AlMn$_{2}$Mo$_{3}$Ru$_{4}$Zn$_{2}$ (I4/mmm) / r2SCAN (remark: the magnetic order is undecided) / max. atomic moment 3.00 μB / saturation magnetisation μ_0M_s 0.21 T / abs((N_↑ − N_↓)/(N_↑ + N_↓)) at E$_{F}$ 35 % / energy by which FM order is favored over the best competing order 2 meV per magnetic atom
TmCrGe (P-6m2) / r2SCAN (remark: 4f moments left out) / max. atomic moment 3.46 μB / saturation magnetisation μ_0M_s 0.00 T / abs((N_↑ − N_↓)/(N_↑ + N_↓)) at E$_{F}$ 0.00 % / energy by which FM order is favored over the best competing order -257 meV per magnetic atom